Calculated properties

With HISS, we obtain for an N dangling bond (backed by two Si) with S in place of the N near the interface of Si3N4 on Si(001) (0.4 Å into the amorphous Si3N4 from interface 1) (remark: one site in one model; the defect moves or rebonds away from this site; its depth differs with its charge; not checked against measurements) a passivation reaction energy (negative if exothermic) exchanging atoms with orthorhombic S8 and N2 molecules (Fermi level at mid-gap of Si) of 0.75 eV.